{"formula": "clean NiAl(110) surface", "case": "C atom (in CH3; bonded to 3 H, and to Al and 2 Ni of the surface) of reacted GaMe3 (split into C2H6Ga (on Ni) and CH3 (on Al and Ni)), coverage 1.08 per nm²", "xc": "RPBE ΔSCF on r2SCAN+rVV10 geometries", "remark": "its lab check passed, but had no case like this; other products may be lower", "carbon 1s electron binding energy below the Fermi level after calibration against a single experimental peak [eV]": 284.11}
{"formula": "bare (001) surface of monoclinic HfO2", "case": "C atom (in C2H5S; bonded to 2 H, C and S) of reacted EtSH (split into C2H5S (on Hf) and H (on O)), coverage 0.95 per nm²", "xc": "HSE06 ΔSCF on r2SCAN+rVV10 geometries", "remark": "its lab check passed, but had no case like this; the surface is metastable, as it has a lower form; other products may be lower", "C 1s BE (vs. E_vac of the adsorbate-free surface, one-point calibration to experiment) [eV]": 290.44}
{"formula": "clean RuAl(110) surface", "case": "C atom (in C4H4S; bonded to H, C and S, and to Al and Ru of the surface) of reacted thiophene (rearranged), coverage 1.00 per nm²", "xc": "RPBE ΔSCF on r2SCAN+rVV10 geometries", "remark": "its lab check passed, but had no case like this; other products may be lower", "carbon 1s electron binding energy below the Fermi level after calibration against a single experimental peak [eV]": 284.44}
{"formula": "Mo(110) (clean surface)", "case": "C atom (bonded to 2 H, C and Ru, and to 3 Mo of the surface) of intact adsorbed (2,4-dimethylpentadienyl)(ethylcyclopentadienyl)ruthenium, coverage 0.89 per nm²", "xc": "RPBE ΔSCF on r2SCAN+rVV10 geometries", "remark": "its lab check passed, but had no case like this; partly dissociated, with a bond stretched by over 18%", "carbon 1s electron binding energy below the Fermi level after calibration against a single experimental peak [eV]": 284.96}